Simulation summary

crystal; theory; remark; Ea from the adsorbed reactant [eV]
the reaction B2* → 2 B* on Ru(10-15); optB88-vdW//rev-vdW-DF2; the same calculation in rev-vdW-DF2 missed its lab check; 0.48
ring-opening step cyclo[CCCCHCHCH]* -> CCHCHCHCC* on the Mo(321) surface; r²SCAN+rVV10//rev-vdW-DF2; "the same calculation in rev-vdW-DF2 missed its lab check; the barrier may be too low, as DFT didn't follow the whole path"; 0.52
dissociation of adsorbed CH₃C(CH)CH₃ into adsorbed CH₃C(C)CH₃ and H on Rh(111); rev-vdW-DF2; this method missed its lab check; 0.11